Calculated properties

HSE06 ΔSCF on r²SCAN+rVV10 geometries gives a surface Zn atom (bonded to O and 2 F, and to F of the adsorbate; 0.8 Å below the adsorbate-free surface's top heavy atom) beside reacted F2 (split into 2 × F (on Zn)) on fluorinated ZnO(101̄0) surface of wurtzite, 11.9 F per nm² (coverage 0.75 per nm²) (remark: its lab check passed, but had no case like this; the surface is metastable, as it has a lower form; other products may be lower) a core-level Zn 2p3/2 binding-energy shift (relative to the substrate's own line) of 0.44 eV.
rev-vdW-DF2 predicts that outward diffusion of F at the Si/Ti-terminated C54-TiSi2(131) surface (axes a < b < c, the most weakly bound atom of an adsorbed layer of 5.4 F atoms/nm² (4 per cell), with the others left on the surface, from its most stable site up to 2.15 Å deep to that on the surface) (remark: not checked against measurements; the saddle leads to a state with a displaced host atom) has an overall barrier (without zero-point energy) of 0.20 eV, a zero-point correction to the barrier of -0.01 eV and a rate prefactor (300 °C) of 4.5e+12 s⁻¹.
r²SCAN gives an O atom (bonded to 3 In and 1 Ga at 1.98 to 2.37 Å) in amorphous In-Ga-O with In:Ga = 3:1 (defect-free, quenched sample 6) (remark: such values missed their lab check; a learned potential made the glass; the sign means little, as η is near 1) a quadrupole coupling C_Q of ¹⁷O of -2.35 MHz and a field-gradient asymmetry η of 0.99.
r²SCAN + T-matrix and Boltzmann transport predicts that substitutional Er on the Ge site in zinc-blende Ge0.5Si0.5 [F-43m] (ordered supercell, defect charge +1, Er displaced from the lattice site after relaxation, defect density 1e20 cm^-3, excluding scattering by free carriers) (remark: this method missed its lab check on dopants that give free carriers; the real, disordered material conducts heat much less well; sensitive to a small gap between the defect's levels) has a reduction of the lattice thermal conductivity at 300 K of 78 % and an added thermal resistivity at 300 K of 28 m K/kW.